crystal, symmetry, theory, calculated smallest direct gap [eV], experiment
rock-salt LiCl, Fm-3m, HSE03, 7.693, "band gap 9.5 eV (rock-salt, approximate)"